Task: estimate the transition-state theory on rev-vdW-DF2//r²SCAN+rVV10 result for the reaction RuO4 → RuO3* + O* at a full inhibitor layer of diethyl sulfide (bound by Et2S → C2H5S* + C2H5*; 2.2 per nm²), less one molecule per cell, on pristine (100) surface of TiN (in-plane cell area 1.78 nm², pressure of the gas 10 Pa) (remark: not checked against measurements; from a constrained structure, not a true saddle; no saddle was found; other bonds change too; with estimated vibrations).
Answer: log10(net TOF / s⁻¹) at 150 °C, without competing reactions 4.3, log10(net TOF / s⁻¹) at 250 °C, without competing reactions 4.3 and log10(net TOF / s⁻¹) at 350 °C, without competing reactions 4.2

Task: estimate the transition-state theory on optB88-vdW//r²SCAN+rVV10 result for the reaction Ru(tmm)(CO)3 → Ru(tmm)(CO)2* + CO* (Ru(tmm)(CO)3 = tricarbonyl(trimethylenemethane)ruthenium) at a full inhibitor layer of 1-octanethiol (bound by OctSH → C8H17S* + ½ H2; 5.7 per nm²) on pristine Ru(0001) (in-plane cell area 1.57 nm², pressure of the gas 10 Pa) (remark: not checked against measurements; a higher saddle may lie on the way; an unconfirmed saddle; the inhibitors move aside, over an unknown barrier; the product can fall back, so it assumes a further step that takes 1 s; with estimated vibrations).
Answer: log10(net TOF / s⁻¹) at 150 °C, without competing reactions -40.0, log10(net TOF / s⁻¹) at 250 °C, without competing reactions -35.1 and log10(net TOF / s⁻¹) at 350 °C, without competing reactions -31.7

Q: What does transition-state theory on rev-vdW-DF2//r²SCAN+rVV10 give for the reaction F* + MoOCl4 → Cl* + MoOFCl3 on fluorine-functionalized amorphous SiO2 at a coverage of 4.1 F/nm² (in-plane cell area 1.45 nm², pressure of the gas 10 Pa) (remark: this method missed its lab check on sticking probabilities; a higher saddle may lie on the way; one patch of a glass that a learned potential made; the slab has a lower form)?
A: The log10(net TOF / s⁻¹) at 150 °C, without competing reactions is -9.7, the log10(net TOF / s⁻¹) at 250 °C, without competing reactions is -8.0, the log10(net TOF / s⁻¹) at 350 °C, without competing reactions is -6.9 and the log10(net TOF / s⁻¹) at 450 °C, without competing reactions is -6.0.

Q: What does transition-state theory on r²SCAN+rVV10 give for the reaction [C4H9S]* + Mo(CO)6 → [C4H9S]Mo(CO)5* + CO at a full inhibitor layer of butanethiol (bound by BuSH → C4H9S* + ½ H2; 5.9 per nm²) on bare Mo(110) (1.54 nm² cell, gas at 10 Pa) (remark: not checked against measurements; a structure isn't fully relaxed; from a constrained structure, not a true saddle; the final products' energy is unknown; with estimated vibrations)?
A: The log10(net TOF / s⁻¹) at 150 °C, without competing reactions is -55.6, the log10(net TOF / s⁻¹) at 250 °C, without competing reactions is -45.4 and the log10(net TOF / s⁻¹) at 350 °C, without competing reactions is -38.4.

Q: What does transition-state theory on r²SCAN+rVV10 give for the reaction [C6H6N]* + Si2Cl6 → Cl* + [C6H6N]Si(SiCl3)Cl2 at a full inhibitor layer of aniline (bound by aniline → C6H6N* + ½ H2; 5.4 per nm²), less one molecule per cell, on pristine Cu(111) (in-plane cell area 1.48 nm², pressure of the gas 10 Pa) (remark: not checked against measurements; a higher saddle may lie on the way; a lower path may exist; from a constrained structure, not a true saddle; the separated products may be too high; the top may be a constrained point on the way into the layer; with estimated vibrations)?
A: The log10(net TOF / s⁻¹) at 250 °C, without competing reactions is -22.8, the log10(net TOF / s⁻¹) at 400 °C, without competing reactions is -17.8 and the log10(net TOF / s⁻¹) at 550 °C, without competing reactions is -14.5.

Q: What does transition-state theory on ωB97M-V//r²SCAN+rVV10 give for the reaction C4H7O2* + H2 → nPrCOOH + H* at a full inhibitor layer of butanoic acid (bound by nPrCOOH + OH* → C4H7O2* + H2O; 4.5 per nm²) on amorphous Al2O3 surface bearing 7.2 OH groups per nm² (in-plane cell area 1.11 nm², pressure of the gas 10 Pa) (remark: r2SCAN+rVV10 missed its lab check on layers' densities and losses; a higher saddle may lie on the way; one patch of a glass that a learned potential made; the loss may only thin the layer; the reference surface relaxed to a lower form; the slab has a lower form)?
A: The log10(net TOF / s⁻¹) at 150 °C, without competing reactions is -21.5, the log10(net TOF / s⁻¹) at 250 °C, without competing reactions is -16.8, the log10(net TOF / s⁻¹) at 350 °C, without competing reactions is -13.7 and the log10(net TOF / s⁻¹) at 450 °C, without competing reactions is -11.4.

Q: What does transition-state theory on optB88-vdW//r²SCAN+rVV10 give for the reaction N-H* + Ru(EtCp)2 → N-Ru(EtCp)* + EtCpH (Ru(EtCp)2 = bis(ethylcyclopentadienyl)ruthenium) at a full inhibitor layer of pinacolborane (bound by HBpin + H* → BC6H12O2* + H2; 1.7 per nm²), less one molecule per cell, on amorphous Si3N4 film surface with NH2 and NH site densities of 4.3 and 4.3 nm⁻², respectively (in-plane cell area 1.16 nm², pressure of the gas 10 Pa) (remark: not checked against measurements; its edge-sharing tetrahedra may be unusually reactive; one patch of a glass that a learned potential made; the slab has a lower form; with estimated vibrations)?
A: The log10(net TOF / s⁻¹) at 150 °C, without competing reactions is -18.5, the log10(net TOF / s⁻¹) at 250 °C, without competing reactions is -12.4 and the log10(net TOF / s⁻¹) at 350 °C, without competing reactions is -9.8.

Q: What does transition-state theory on optB88-vdW//r²SCAN+rVV10 give for the reaction [C7H17NO2Si]H* + Hf(NMe2)4 → [C7H17NO2Si]Hf(NMe2)3* + HNMe2 (Hf(NMe2)4 = tetrakis(dimethylamido)hafnium) at a full inhibitor layer of (3-aminopropyl)triethoxysilane (bound by APTES → SiC7H18NO2* + C2H5O*; 1.3 per nm²) on pristine W(110) (in-plane cell area 1.48 nm², pressure of the gas 10 Pa) (remark: not checked against measurements; its electronic state is in doubt; the reference layer relaxed to a lower form; with estimated vibrations)?
A: The log10(net TOF / s⁻¹) at 150 °C, without competing reactions is -4.7, the log10(net TOF / s⁻¹) at 250 °C, without competing reactions is -5.1 and the log10(net TOF / s⁻¹) at 350 °C, without competing reactions is -5.3.

Q: What does transition-state theory on optB88-vdW//r²SCAN+rVV10 give for the reaction O-H* + HfCpCl3 → O-HfCl3* + CpH (HfCpCl3 = trichloro(cyclopentadienyl)hafnium) at a full inhibitor layer of (dimethylamino)trimethylsilane (bound by SiMe3(NMe2) + H* → SiC3H9* + C2H7N; 2.5 per nm²) on amorphous HfO2 surface bearing 6.7 OH groups per nm² (in-plane cell area 1.19 nm², pressure of the gas 10 Pa) (remark: not checked against measurements; one patch of a glass that a learned potential made; with estimated vibrations)?
A: The log10(net TOF / s⁻¹) at 150 °C, without competing reactions is -11.8, the log10(net TOF / s⁻¹) at 250 °C, without competing reactions is -10.1 and the log10(net TOF / s⁻¹) at 350 °C, without competing reactions is -9.0.

Task: estimate the transition-state theory on HSE06-D3(BJ)//r²SCAN+rVV10 result for the reaction C4H12NOSi* + H2 → C4H13NOSi + H* at a full inhibitor layer of bis(dimethylamino)dimethylsilane (bound by SiMe2(NMe2)2 + H* → SiC4H12N* + C2H7N; 2.8 per nm²) on w-CoO(0001) with a bridging OH density of 5.7 × 10¹⁴ cm⁻² (Co native oxide model) (in-plane cell area 1.40 nm², pressure of the gas 10 Pa) (remark: r2SCAN+rVV10 missed its lab check on layers' densities and losses).
Answer: log10(net TOF / s⁻¹) at 150 °C, without competing reactions -11.0, log10(net TOF / s⁻¹) at 250 °C, without competing reactions -7.0, log10(net TOF / s⁻¹) at 350 °C, without competing reactions -4.3 and log10(net TOF / s⁻¹) at 450 °C, without competing reactions -2.7

Task: estimate the transition-state theory on HSE06-D3(BJ)//r²SCAN+rVV10 result for the reaction Ru(tmm)(CO)3 → RuC7H6O3* (in which the surface's O-H bond parts; Ru(tmm)(CO)3 = tricarbonyl(trimethylenemethane)ruthenium) at a full inhibitor layer of butanethiol (bound by BuSH + OH* → C4H9S* + H2O; 5.8 per nm²), less one molecule per cell, on hydroxylated hexagonal La2O3(0001), with 10.0 OH per nm² (1.20 nm² cell, gas at 10 Pa) (remark: not checked against measurements; a higher saddle may lie on the way; an unconfirmed saddle; other bonds change too; the product can fall back, so it assumes a further step that takes 1 s; the slab has a lower form; the surface has many forms, and lower ones may exist; with estimated vibrations).
Answer: log10(net TOF / s⁻¹) at 150 °C, without competing reactions -34.3, log10(net TOF / s⁻¹) at 250 °C, without competing reactions -30.7 and log10(net TOF / s⁻¹) at 350 °C, without competing reactions -28.2

Q: What does transition-state theory on HSE06-D3(BJ)//r²SCAN+rVV10 give for the reaction Ru(PhEt)* + H2 → Ru(H2)* + PhEt on amorphous MoO3 with 4.1 OH per nm² (a model of molybdenum's native oxide), carrying the product of Ru(PhEt)(Et-chd) → Ru(PhEt)* + Et-chd (in-plane cell area 1.46 nm², pressure of the gas 10 Pa) (remark: not checked against measurements; a lower path may exist; a structure isn't fully relaxed; from a constrained structure, not a true saddle; includes a rearrangement of the surface; its electronic state is in doubt; one patch of a glass that a learned potential made; the precursor's own reaction is doubtful; with estimated vibrations)?
A: The log10(net TOF / s⁻¹) at 150 °C, without competing reactions is -4.0, the log10(net TOF / s⁻¹) at 250 °C, without competing reactions is -2.1, the log10(net TOF / s⁻¹) at 350 °C, without competing reactions is -1.1 and the log10(net TOF / s⁻¹) at 450 °C, without competing reactions is -0.4.